Calculated properties

Formula & Space group & System & Functional & Remark & Calculated E_gap [eV] & expt. \\
\hline
tetragonal PbZrSn₂O₆ & P4mm & at 2.5 GPa & LDA & - & 1.77 & - \\
cubic BiTiBaNaO₆ & F4̄3m & - & DD-RSH-CAM & - & 3.17 & - \\
triclinic In₂AlSe₃ & P1 & +3.6% uniaxial strain along [010], other dimensions held & HSE06+D3 & - & 1.51 & - \\
tetragonal FeSbO₄ (iron antimonate) & I4₁md & no spin & SCAN & - & 0.00 & - \\
IrS2 & Pa-3 & - & HSE12+SOC & - & 0.00 & IrS2 (Pnma): optical gap 0.9 eV (300 K, direct) \\
cubic PdCs₂F₆ & Fm3̄m & - & HSE06 & - & 4.37 & - \\
Cd2GeSe4 & Aem2 & - & LAK & - & 0.29 & - \\
orthorhombic SnCdAg₂S₂Se₂ & Fmm2 & - & B3PW91 & - & 1.20 & - \\
trigonal Mg₇CdS₆Se₂ & P3m1 & - & WC & - & 2.22 & - \\
tetragonal ZnCs₂GeSe₄ & P4/nbm & - & B3LYP & - & 2.65 & - \\
spinel Cr₂CuSe₄ & - & - & HSE06 & - & 0.00 & band gap 0 eV (spinel, metallic, no gap) \\
monoclinic CdClI & Cm & Cm order with 50% unlike pairs & PBEsol+D3 & - & 1.99 & - \\
orthorhombic Hf₂InYO₇ & Imma & - & HISS & - & 3.66 & - \\
C12H14N4O6Hg & P-1 & on the lattice of C12H14N4O6Zn & GW (G0W0@HSE06) & - & 5.17 & - \\
orthorhombic Ag₂GeS₂Te & Cmc2₁ & - & LDA & - & 0.30 & - \\
tetragonal Al₂Nb₃ & P4/mbm & at 20 GPa & HSE06 & - & 0.00 & - \\
orthorhombic SnHgAg₂Se₄ & Pmn2₁ & -2% uniaxial strain along [001] & HSE06 & - & 0.47 & - \\
cubic Cu₃N (copper nitride) & Pm3̄m & -1.6% biaxial strain in the (110) plane & LDA & - & 0.00 & unstrained Cu3N (anti-ReO3, Pm-3m): optical gap 1.92 eV (UV-vis absorption) \\
trigonal Nb₂SSeTe₂ & P3m1 & P3m1 order with 4% unlike pairs & rev-vdW-DF2 & - & 0.00 & - \\
orthorhombic Ca₃P₂O₈ & Cmce & - & HSE06 & - & 5.67 & - \\
ordered SnSe₀.₅Te₀.₅ & - & ultrathin sheet, +1.2% biaxial strain in its plane & HSE12 & - & 1.10 & - \\
rhombohedral NbTiN₂ & R3̄m & on the lattice of TiVN2 & SCAN & - & 0.00 & - \\
orthorhombic IrRuNb₂O₈ & Imm2 & +0.5% biaxial strain in the (001) plane & r2SCAN+SOC & doubtful: the gap is so narrow that the bands may be crossed or inverted & 0.04 & - \\
monoclinic Au₂NaRb₃As₂ & Pm & - & PBEsol & - & 0.78 & - \\